{"formula": "Ta₂SiC", "sg": "P6₃/mmc", "xc": "r2SCAN", "density ρ [g cm⁻³]": 12.17, "energy relative to the most stable decomposition products [meV per atom]": 68, "E_coh [eV atom⁻¹]": 7.62, "density of states at the Fermi level [per eV per atom]": 0.28}